When diamond-structure Ge (Fd-3m) in which V replaces 1.56% of the atoms (N_V = 6.8×10²⁰ cm⁻³) (periodic charge-neutral doping, pristine r2SCAN lattice constants, SOC not included, using the L-valley conduction band edge) is calculated with TASK on r2SCAN geometries (remark: not checked against measurements), the mean energy of the majority-spin V d level in the conduction band above the valence band edge is 1.12 eV, the minimum energy of the spin-majority V d level in the CB, measured from the valence band maximum is 0.78 eV, the maximum energy of the majority-spin V d-like conduction-band resonance above E$_{VBM}$ is 1.46 eV, the filling of the majority-spin V d level in the conduction band is 0.0 % and the localization on V of the majority-spin V d level in the CB is 52 %.